r²SCAN+rVV10 run on GeSe (amorphous), reaction Ge-Se + CH3OH → Ge-OCH3 + H-Se of one molecule with one Ge-Se bond, one typical 2.4 Å bond, attacked Ge coordination: 2 Se + 2 Ge, leaving Se coordination: 2 Ge, angle at leaving Se: 96° (remark: this method missed its lab check on reaction energies; a learned potential made the glass; the search may have missed a lower form) finished: ΔG_rxn (25 °C, each gas at 1 bar) = 1.65 eV, ΔG_rxn (400 °C, each gas at 1 bar) = 2.26 eV, ΔG_rxn (900 °C, each gas at 1 bar) = 3.02 eV
r²SCAN+rVV10 run on GeSe2 (amorphous), reaction Ge-Se + HF → Ge-F + H-Se of one molecule with one Ge-Se bond, single 2.56 Å bond picked for low TS energy, attacked Ge 2-fold coordinated by Se, leaving Se 2-fold coordinated by Ge, bond angle at that Se 111° (remark: this method missed its lab check on reaction energies; a learned potential made the glass) finished: ΔG_rxn (25 °C, each gas at 1 bar) = 0.12 eV, ΔG_rxn (400 °C, each gas at 1 bar) = 0.64 eV, ΔG_rxn (900 °C, each gas at 1 bar) = 1.29 eV
r²SCAN+rVV10 run on amorphous CaMgSi2O6, reaction Mg-O + NH3 → Mg-NH2 + H-O of one molecule with one Mg-O bond, at one 2.01 Å bond picked for a low transition state, with the attacked Mg bonded to 4 O, and the leaving O to 1 Si, 2 Mg and 1 Ca at angles of 87°, 113° and 126° to the bond (remark: this method missed its lab check on reaction energies; a learned potential made the glass; other bonds change too; the search is unsure in glasses with a metal) finished: ΔG_rxn (25 °C, each gas at 1 bar) = 0.79 eV, ΔG_rxn (400 °C, each gas at 1 bar) = 1.44 eV, ΔG_rxn (900 °C, each gas at 1 bar) = 2.25 eV
r²SCAN+rVV10 run on LaAlO3 (amorphous), reaction La-O + H2 → La-H + H-O of one molecule with one La-O bond, one representative site: d(La–O) = 2.68 Å, attacked La neighbors 6 O, leaving O neighbors 1 Al + 3 La, ∠La–O–X = 92°, 100°, 141° from this bond (remark: this method missed its lab check on reaction energies; a learned potential made the glass; other bonds change too; the search is unsure in glasses with a metal; the attacked bond doesn't fully break) finished: ΔG_rxn (25 °C, each gas at 1 bar) = 1.94 eV, ΔG_rxn (400 °C, each gas at 1 bar) = 2.44 eV, ΔG_rxn (900 °C, each gas at 1 bar) = 3.11 eV
r²SCAN+rVV10 run on HfAl2O5 (amorphous), reaction Al-O + HCl → Al-Cl + H-O of one molecule with one Al-O bond, single typical site: bond length 1.68 Å, Al under attack with 4 O neighbors, departing O with 2 Al neighbors and a bond angle of 139° (remark: this method missed its lab check on reaction energies; a learned potential made the glass; other bonds change too; the search is unsure in glasses with a metal; the molecule falls apart with no barrier; the attacked bond doesn't fully break) finished: ΔG_rxn (25 °C, each gas at 1 bar) = 2.12 eV, ΔG_rxn (400 °C, each gas at 1 bar) = 2.77 eV, ΔG_rxn (900 °C, each gas at 1 bar) = 3.62 eV
r²SCAN+rVV10 run on hydrogenated amorphous Si network (H12Si108) in which 10% of the atoms are H, reaction Si-Si + HCl → Si-Cl + H-Si of one molecule with one Si-Si bond, one Si–Si bond (2.29 Å) chosen for a low-lying TS, with 4 Si around the attacked atom and 4 Si around the leaving atom, whose other bonds lie at 62°, 111° and 138° to it (remark: this method missed its lab check on reaction energies; a learned potential made the glass; other bonds change too; some cells of the glass have a lower form; the attacked bond doesn't fully break) finished: ΔG_rxn (25 °C, each gas at 1 bar) = -0.43 eV, ΔG_rxn (400 °C, each gas at 1 bar) = 0.13 eV, ΔG_rxn (900 °C, each gas at 1 bar) = 0.84 eV
r²SCAN+rVV10 run on Ta2O5 (amorphous), reaction Ta-O + H2S → Ta-SH + H-O of one molecule with one Ta-O bond, for one 2.01 Å Ta–O bond chosen for its low-energy transition state, attacked Ta coordinated by 5 O, leaving O by 3 Ta, Ta–O–Ta angles 100° and 141° to that bond (remark: this method missed its lab check on reaction energies; a learned potential made the glass; the search is unsure in glasses with a metal; the attacked bond doesn't fully break; the product is barely a minimum) finished: ΔG_rxn (25 °C, each gas at 1 bar) = 1.28 eV, ΔG_rxn (400 °C, each gas at 1 bar) = 1.94 eV, ΔG_rxn (900 °C, each gas at 1 bar) = 2.77 eV
r²SCAN+rVV10 run on amorphous GeO2, reaction Ge-O + NH3 → Ge-NH2 + H-O of one molecule with one Ge-O bond, at one 1.76 Å bond picked for a low product, with the attacked Ge bonded to 4 O, and the leaving O to 2 Ge at an angle of 142° to the bond (remark: this method missed its lab check on reaction energies; a learned potential made the glass) finished: ΔG_rxn (25 °C, each gas at 1 bar) = -0.33 eV, ΔG_rxn (400 °C, each gas at 1 bar) = 0.30 eV, ΔG_rxn (900 °C, each gas at 1 bar) = 1.09 eV
r²SCAN+rVV10 run on amorphous SrTiO3, reaction Ti-O + HCl → Ti-Cl + H-O of one molecule with one Ti-O bond, at one 1.8 Å bond picked as typical, with the attacked Ti bonded to 4 O, and the leaving O to 1 Ti and 3 Sr at angles of 109°, 114° and 124° to the bond (remark: this method missed its lab check on reaction energies; a learned potential made the glass; other bonds change too; the search is unsure in glasses with a metal; the molecule falls apart with no barrier; the attacked bond doesn't fully break; includes a lasting rearrangement of the glass) finished: ΔG_rxn (25 °C, each gas at 1 bar) = 0.80 eV, ΔG_rxn (400 °C, each gas at 1 bar) = 1.39 eV, ΔG_rxn (900 °C, each gas at 1 bar) = 2.14 eV
r²SCAN+rVV10 run on Al2SiO5 (amorphous), reaction Si-O + H2 → Si-H + H-O of one molecule with one Si-O bond, one typical bond, r(Si–O) = 1.64 Å, CN(attacked Si) = 4 O, CN(leaving O) = 1 Si + 2 Al, θ at O = 128°, 132° relative to the bond (remark: this method missed its lab check on reaction energies; a learned potential made the glass; other bonds change too; the search is unsure in glasses with a metal) finished: ΔG_rxn (25 °C, each gas at 1 bar) = 2.05 eV, ΔG_rxn (400 °C, each gas at 1 bar) = 2.54 eV, ΔG_rxn (900 °C, each gas at 1 bar) = 3.20 eV
r²SCAN+rVV10 run on amorphous SiOCN with 11 at.% H (Si40O40N18C10H14 model), reaction Si-O + CH3OH → Si-OCH3 + H-O of one molecule with one Si-O bond, a single typical 1.64 Å bond between the attacked Si (bound to 2 O, 2 C) and the leaving O (bound to 2 Si, bond angle 120°) (remark: this method missed its lab check on reaction energies; the glass is a bond-switching model; other bonds change too; the attacked bond doesn't fully break) finished: ΔG_rxn (25 °C, each gas at 1 bar) = 2.14 eV, ΔG_rxn (400 °C, each gas at 1 bar) = 2.90 eV, ΔG_rxn (900 °C, each gas at 1 bar) = 3.87 eV